Computed values

| Formula | Theory | Theoretical largest eigenvalue gap in the neighborhood of the Fermi level [eV] | Theoretical occupied-unoccupied gap [eV] | experimental value |
|---|---|---|---|---|
| hexagonal Ga$_2$S$_3$ | DD-r²SCANH | 3.494 | 3.494 | Ga2S3 (Cc): band gap = 3.2 eV |